DFT results

Formula	Theory	log₁₀(ρ_c in Ω·cm²)
P-doped a-Ti0.50(Si,Ge)0.50/Si0.5Ge0.5 contact (sample 4, dopant on Ge site 4 in plane 3, with 3 Ge and 1 Si neighbors)	a tunnelling model on HSE06+SOC	-9.24
P-doped a-Ti0.50Si0.50/Si contact (sample 3, dopant on Si site 1 in plane 3, with 4 Si neighbors)	a tunnelling model on r²SCAN (VASP, relaxed)	-9.43
In for Si in plane 3 (site 1, with 4 Si as neighbours) at a contact of amorphous Ti0.33Si0.67 on Si, sample 3	a tunnelling model on r²SCAN (VASP, relaxed)	-9.34